DFT results

compound	space group	case	theory	surface energy per unit area [J/m²]
GaPdSc	No. 189	(10-10) face, 6.3-Å-thick slab	PBEsol	1.80
In3Ag2	No. 12	(100) face, 13.5-Å-thick slab	PBEsol	0.52